Simulation summary

formula  functional  result
Si2CN4(100) covered by Ta2Ni(110)  r2SCAN+rVV10  minimum distance across the interface d_min 2.06 angstrom; interface dipole Δ -1.07 eV
P42/mnm MgF2(101) on C2/c ZnSiO3(100)  r2SCAN+rVV10  minimum distance across the interface d_min 1.95 angstrom
RbLuO2(0001) covered by YPd3(111)  r2SCAN+rVV10  minimum distance across the interface d_min 3.30 angstrom; interface dipole Δ 2.81 eV
4H SiC(10-10) covered by Fe(110)  r2SCAN+rVV10  minimum distance across the interface d_min 2.02 angstrom; interface dipole Δ 0.178 eV
InGaSb2(001) [zincblende (100)] covered by Pd3Sn(100)  r2SCAN+rVV10  minimum distance across the interface d_min 2.49 angstrom; interface dipole Δ 0.629 eV
Im-3m K(110) on Fd-3m Si(110)  r2SCAN+rVV10  minimum distance across the interface d_min 3.11 angstrom; interface dipole Δ -2.84 eV
SiC(100) [F-43m] covered by Ni3Sn4(001)  r2SCAN+rVV10  minimum distance across the interface d_min 1.82 angstrom
SrHfO3(001) covered by Sn(100)  r2SCAN+rVV10  minimum distance across the interface d_min 2.19 angstrom; interface dipole Δ 1.03 eV
MoO3(100) covered by Na(100)  r2SCAN+rVV10  minimum distance across the interface d_min 2.20 angstrom; interface dipole Δ -3.92 eV
CuAlSe2(101) covered by CuAl(11-2)  r2SCAN+rVV10  minimum distance across the interface d_min 2.40 angstrom; interface dipole Δ -0.0764 eV
P6/mmm LaCu2(0001) on I4/mmm Sr4P2O(101)  r2SCAN+rVV10  minimum distance across the interface d_min 2.34 angstrom; interface dipole Δ 2.59 eV
NaErS2(0001) covered by Nb2Se3(10-1)  r2SCAN+rVV10  minimum distance across the interface d_min 2.78 angstrom; interface dipole Δ 1.52 eV
BeAl2O4(100) covered by Pd(100)  r2SCAN+rVV10  minimum distance across the interface d_min 2.20 angstrom; interface dipole Δ 0.348 eV
cubic C(110) covered by GaP(110), lattice match 2  r2SCAN+rVV10  minimum distance across the interface d_min 1.84 angstrom
cubic La2O3(110) covered by Mo(110)  r2SCAN+rVV10  minimum distance across the interface d_min 1.94 angstrom; interface dipole Δ 3.22 eV
AlInN2(010) [wurtzite (10-10)] covered by AlB2-type YSi2(10-11)  r2SCAN+rVV10  minimum distance across the interface d_min 1.77 angstrom; interface dipole Δ 0.265 eV
MgTiO3(0001) covered by Mo2N(100)  r2SCAN+rVV10  minimum distance across the interface d_min 2.10 angstrom; interface dipole Δ 1.43 eV
P63/mmc Be(0001) on I4/mmm Ca4As2O(101)  r2SCAN+rVV10  minimum distance across the interface d_min 2.48 angstrom; interface dipole Δ 3.29 eV
Si(100) covered by Bi2TeO5(100)  r2SCAN+rVV10  minimum distance across the interface d_min 1.56 angstrom; interface dipole Δ -0.231 eV
cubic C(110) covered by LaYO3(001)  r2SCAN+rVV10  minimum distance across the interface d_min 1.42 angstrom
Fm-3m Co(110) on I41/a CaMoO4(112)  r2SCAN+rVV10  minimum distance across the interface d_min 1.94 angstrom; interface dipole Δ 0.397 eV
K2Se(111) covered by cubic C(111)  r2SCAN+rVV10  minimum distance across the interface d_min 2.02 angstrom
Cu2CdSiS4(010) covered by TiRu(100)  r2SCAN+rVV10  minimum distance across the interface d_min 2.38 angstrom; interface dipole Δ -1.13 eV
Pb2O3(10-1) covered by Au(100)  r2SCAN+rVV10  minimum distance across the interface d_min 2.20 angstrom; interface dipole Δ -0.0506 eV